Calculated properties

compound; symmetry; method; mean electron effective mass [m_e]
C₁₂H₂₀AuF₆N₄Sb; P1̄, No. 2; r²SCAN+rVV10; 5.30